At the HSE06 on r2SCAN geometries level, an O atom (bonded to 2 In, 1 Ga and 1 Zn at 1.94 to 2.23 Å) in a-InGaZnO4 (cooling rate 270 K/ps) (defect-free quenched configuration #3) (remark: such values missed their lab check; a learned potential made the glass) shows a quadrupole coupling C_Q of ¹⁷O of 3.99 MHz.